- Ru (space group P63/mmc), In on Ru's site at the coherent twin boundary on (10-12): r²SCAN Q<sub>Bader</sub> of In on the tighter site of the fault plane 0.53 e, In nearest-neighbor distance, tighter site in the fault plane 2.611 angstrom, Q<sub>Bader</sub>(In), far from the fault 0.58 e, distance between In and its closest neighboring atom, far from the fault 2.72 angstrom, defect relaxation volume away from the fault, in the bulk-like region 5.7 Å^3
- bare (111) face of copper, HfCl4 adsorbed on a full inhibitor layer of 1-hexyne (bound by BuCCH → C6H9* + ½ H2; 6.1 per nm²), less one molecule per cell,, surface cell area 1.48 nm²: optB88-vdW//r2SCAN+rVV10 (remark: not checked against measurements; the adsorbed precursor has a lower state, perhaps behind a barrier) energy of molecular adsorption, with negative values meaning bound -0.68 eV
- Si(CH<sub>3</sub>)(OH)<sub>2</sub>–OSiH<sub>3</sub> + H<sub>3</sub>PO<sub>4</sub> (aqueous Si–O cleavage, low-k organosilicate cluster model), 3 additional explicit H₂O, etchant at 1 mol L⁻¹, alternative pathway (associative) rather than the lowest found: ωB97M-V/SMD//B3LYP-D4 (remark: this method missed its lab check; a structure keeps a stray imaginary mode) effective activation Gibbs energy at 25 °C (maximum rise above the lowest preceding minimum, reactants included) 90.0 kJ mol⁻¹
- amorphous-phase Zn<sub>2</sub>SiO<sub>4</sub>, reaction Zn-O + H2O → Zn-OH + H-O of one molecule with one Zn-O bond, one typical site: 1.96 Å bond, attacked Zn with 4 O neighbors, leaving O with 1 Si and 2 Zn neighbors, angles to the bond 113° and 121°: rev-vdW-DF2 on r2SCAN+rVV10 geometries (remark: not checked against measurements; a learned potential made the glass; other bonds change too; the search is unsure in glasses with a metal) E(pre-reaction complex) − E(empty glass) − E(free molecule) -0.07 eV